Computed values

formula, system, method, remark, N_contacts/A for Sc(film)–Ti(electrode) [per nm²], d_min(Sc_film–Ti_electrode) [Å], mean separation of film Sc and electrode Ti atoms in contact across the interface [Å]
"TiN/Al0.67Sc0.33N/TiN stack in short circuit ((0001)-oriented wurtzite film, Ti-terminated (111) electrodes)", "8 cation planes thick, ordered alloy with zigzag chains of the rarer cation, rock-salt TiN strained to fit the film, abrupt single-domain model, at the interface that the polarization points away from", r2SCAN+rVV10, not checked against measurements; the electrode is strained by up to 5.6%, 14.5, 2.69, 3.18